DFT results

r2SCAN+rVV10 gives the reaction H* + H* → H2(g) (recombinative desorption) at two top atoms that face each other across a trough (Al-H and As-H) on otherwise clean AlAs(110) surface (cell area 1.36 nm²) a H-H distance at the transition state (a bond that the reaction forms) of 1.25 Å, a Al-H distance at the transition state (a bond that the reaction breaks) of 1.75 Å, a As-H distance at the transition state (a bond that the reaction breaks) of 1.72 Å and a lower bound on the transition state's imaginary frequency of 1028 cm-1.
r2SCAN+rVV10 gives the reaction O-SiH3* + H2O → O-SiH2(OH)* + H2 (co-reactant's ligand exchange; following O-H* + SiH3(NiPr2) → O-SiH3* + HNiPr2; the grafted Si is bonded to one O of the surface) on hydroxylated α-Al2O3(0001) (15.3 bridging OH nm⁻²) (cell area 1.37 nm²) a H-H distance at the transition state (a bond that the reaction forms) of 1.24 Å, a Si-O distance at the transition state (a bond that the reaction forms) of 1.78 Å, a O-H distance at the transition state (a bond that the reaction breaks) of 1.08 Å, a Si-H distance at the transition state (a bond that the reaction breaks) of 1.99 Å and a lower bound on the transition state's imaginary frequency of 897 cm-1.